Simulation summary

At the ωB97X-D3(BJ) level, gaseous BiPh2⁺ (singlet, cation of: diphenylbismuth) shows a Hirshfeld partial charge on bismuth of 0.73 e and a Hirshfeld charge on each phenyl ligand of 0.13 e.
According to ωB97X-D3(BJ), gaseous Bi(SH)2⁻ (singlet, anion of: bis(sulfanyl)bismuth) has a Hirshfeld partial charge on bismuth of -0.28 e and a Hirshfeld charge on each SH ligand of -0.36 e.
According to ωB97X-D3(BJ), gaseous Bi(OMe)2⁻ (singlet, anion of: dimethoxobismuth) has a Hirshfeld partial charge on bismuth of -0.13 e and a net Hirshfeld charge per methoxo group of -0.44 e.
At the ωB97X-D3(BJ) level, gaseous Bi(SH) (name: (sulfanyl)bismuth) shows a Hirshfeld partial charge on bismuth of 0.15 e, a Hirshfeld charge of the sulfanyl group of -0.15 e, a Bi Hirshfeld spin population of 1.84 and a Hirshfeld spin population on the sulfanyl ligand of 0.16.
According to ωB97X-D3(BJ), gaseous Bi(vinyl)⁺ (doublet, cation of: vinylbismuth) has a Hirshfeld partial charge on bismuth of 0.86 e, a Hirshfeld partial charge on the CH=CH2 group of 0.14 e, a Bi Hirshfeld spin population of 0.95 and a sum of Hirshfeld atomic spin populations over the vinyl ligand of 0.05.
At the ωB97X-D3(BJ) level, gaseous BiPh2⁻ (singlet, anion of: diphenylbismuth) shows a Hirshfeld partial charge on bismuth of -0.21 e and a Hirshfeld charge on each phenyl ligand of -0.40 e.
At the ωB97X-D3(BJ) level, gaseous Bi(OtBu)⁻ (doublet, anion of: (tert-butoxo)bismuth) shows a Hirshfeld partial charge on bismuth of -0.48 e, an OtBu Hirshfeld charge of -0.52 e, a Bi Hirshfeld spin population of 0.91 and a Hirshfeld ρ_spin(OtBu) of 0.09.
At the ωB97X-D3(BJ) level, gaseous Bi(SiH3)3 (name: tris(silyl)bismuth) shows a Hirshfeld partial charge on bismuth of 0.06 e and a Hirshfeld charge on each silyl ligand of -0.02 e.
At the ωB97X-D3(BJ) level, gaseous BiMe3 (name: trimethylbismuth) shows a Hirshfeld partial charge on bismuth of 0.33 e and a q_Hirshfeld per Me ligand of -0.11 e.
At the ωB97X-D3(BJ) level, gaseous BiMe2⁺ (singlet, cation of: dimethylbismuth) shows a Hirshfeld partial charge on bismuth of 0.90 e and a q_Hirshfeld per Me ligand of 0.05 e.
At the ωB97X-D3(BJ) level, gaseous BiMe⁻ (doublet, anion of: methylbismuth) shows a Hirshfeld partial charge on bismuth of -0.69 e, a net Hirshfeld charge on the Me ligand of -0.31 e, a Bi Hirshfeld spin population of 0.95 and a methyl Hirshfeld spin population of 0.05.
At the ωB97X-D3(BJ) level, gaseous BiI3⁺ (doublet, rearranged, cation of: bismuth triiodide) shows a Hirshfeld partial charge on bismuth of 0.58 e, a minimum Hirshfeld atomic charge q(I) of 0.04 e, a highest Hirshfeld charge on any I atom of 0.19 e, a Bi Hirshfeld spin population of 0.00, a lowest Hirshfeld atomic spin density among the I atoms of -0.01 and a maximum Hirshfeld Nα − Nβ on one I atom of 0.50.
At the ωB97X-D3(BJ) level, gaseous BiCl2⁻ (triplet, anion of: bismuth dichloride) shows a Hirshfeld partial charge on bismuth of 0.05 e, a Hirshfeld charge on each Cl atom of -0.52 e, a Bi Hirshfeld spin population of 1.81 and a spin population (Hirshfeld) of each chlorine atom of 0.10.
According to ωB97X-D3(BJ), gaseous BiBr (name: bismuth monobromide) has a Hirshfeld partial charge on bismuth of 0.21 e, a Hirshfeld partial charge on bromine of -0.21 e, a Bi Hirshfeld spin population of 1.85 and a Br Hirshfeld spin population of 0.15.
At the ωB97X-D3(BJ) level, gaseous BiMe3⁺ (doublet, cation of: trimethylbismuth) shows a Hirshfeld partial charge on bismuth of 0.70 e, a q_Hirshfeld per Me ligand of 0.10 e, a Bi Hirshfeld spin population of 0.62 and a Hirshfeld spin density on each methyl ligand of 0.13.
According to ωB97X-D3(BJ), gaseous Bi(OMe)3 (name: trimethoxobismuth) has a Hirshfeld partial charge on bismuth of 0.73 e and a net Hirshfeld charge per methoxo group of -0.24 e.
At the ωB97X-D3(BJ) level, gaseous BiF⁻ (doublet, anion of: bismuth monofluoride) shows a Hirshfeld partial charge on bismuth of -0.58 e, a Hirshfeld partial charge on fluorine of -0.42 e, a Bi Hirshfeld spin population of 0.96 and a F Hirshfeld spin population of 0.04.
According to ωB97X-D3(BJ), gaseous Bi(vinyl)2⁻ (singlet, anion of: divinylbismuth) has a Hirshfeld partial charge on bismuth of -0.25 e and a Hirshfeld charge on each vinyl ligand of -0.38 e.